{"formula": "bare Cu(111) versus amorphous SiO2 with 4.1 OH per nm²", "case": "initial uptake of tetrakis(dimethylamido)hafnium after the inhibitor butylphosphonic acid (100 Pa; a full layer wherever it stays), precursor at 10 Pa", "xc": "transition-state theory on r2SCAN+rVV10 (no better than guessing on published processes)", "remark": "this method missed its lab check on sticking probabilities; first steps on ideal surfaces, not a film's selectivity; one patch of a glass that a learned potential made; the slab has a lower form; this approach missed its lab check on selectivity; uptake on Cu(111) may be too low; uptake on SiO2 is rough", "log10 of the uptake rate on Cu(111) over that on SiO2 (150 °C)": -33.4, "log10 of the uptake rate on Cu(111) over that on SiO2 (250 °C)": -27.1, "log10 of the uptake rate on Cu(111) over that on SiO2 (350 °C)": -22.8}